| crystal | method | remark | result |
|---|---|---|---|
| rhombohedral Sr2NI(10-14)/hexagonal WSe2(0001) interface | r2SCAN+rVV10 | - | work of separation 0.36 J/m²; shortest distance across 3.33 Å; interface dipole -0.41 eV |
| C-type Lu2O3(100)/cubic SnTe(100) interface | r2SCAN+rVV10 | - | work of separation 1.21 J/m²; shortest distance across 2.01 Å; interface dipole -0.95 eV |
| Pd(001) on HfGeO4(112) | r2SCAN+rVV10 | this method failed a lab check: a work of adhesion's change between two substrates | work of separation 1.74 J/m²; work of adhesion (at most twice the metal's surface energy) 1.74 J/m²; contact angle 100 degrees |
| bcc Nb(110)/orthorhombic YGe3(010) interface | r2SCAN+rVV10 | - | work of separation 4.83 J/m²; shortest distance across 2.67 Å; contact potential -0.51 eV |
| Pm-3m CsPbCl3(110) on Pnma Na2S5(110) | r2SCAN+rVV10 | - | work of separation 0.42 J/m²; shortest distance across 2.62 Å; interface dipole 0.63 eV |
| Tl(0001) on MgB-terminated MgB2(10−14) | r2SCAN+rVV10 | - | work of separation 1.21 J/m²; work of adhesion (at most twice the metal's surface energy) 0.94 J/m²; contact angle 0 degrees; spacing 2.07 Å |
| Pm-3n Nb3Sn(100) on Pmmn Cu3Ge(001) | r2SCAN+rVV10 | - | work of separation 2.96 J/m²; shortest distance across 2.48 Å; contact potential -1.06 eV |
| tetragonal BaWO4(001)/tetragonal AlGaAs2(001) [zincblende (100)] interface | r2SCAN+rVV10 | - | work of separation 0.77 J/m²; shortest distance across 2.09 Å; interface dipole -1.48 eV |
| orthorhombic MgSiN2(010)/trigonal CaSb2O6(10-12) interface | r2SCAN+rVV10 | - | work of separation 2.07 J/m²; shortest distance across 1.73 Å; interface dipole 0.46 eV |
| hcp Os(0001)/rhombohedral Al2O3(0001) interface | r2SCAN+rVV10 | this method failed a lab check: work of separation | work of separation 1.97 J/m² |
| orthorhombic Na2PtO2(001)/zircon-type HfSiO4(110) interface | r2SCAN+rVV10 | - | work of separation 0.41 J/m²; shortest distance across 2.48 Å; interface dipole -0.37 eV |
| emplectite BiCuS2(100)/cubic SrF2(111) interface | r2SCAN+rVV10 | - | work of separation 0.40 J/m²; shortest distance across 2.61 Å; interface dipole 0.65 eV |